Calculated properties

[r2SCAN on HSE06 geometries] baddeleyite-type hafnium(IV) oxide, vacancy–barium defect pair (V(O)–Ba(Hf)), charge +1, spin 1/2, on the O site with 3 Hf at a mean 2.08 Å, about C1 symmetry, nucleus: O with 3 Hf at 2.05 to 2.18 Å and 1 O at 2.31 Å, 2.31 Å from the atom with the most spin (remark: this charge is never the stable one): quadrupole coupling eQVzz/h of ¹⁷O = -3.39 MHz, net spin on the atom (in its Voronoi cell) = 0.244 electrons